Computed values

With mBJ, we obtain for antifluorite Na2O a calculated mBJ band gap indirectness (E_dir − E_g) of 0.00 eV.
Calculations on CuIn3As2Se2 in P-4m2 with mBJ yield a calculated mBJ band gap indirectness (E_dir − E_g) of 0.00 eV.
Calculations on FeSi-type RuGe with mBJ yield a calculated mBJ band gap indirectness (E_dir − E_g) of 0.12 eV.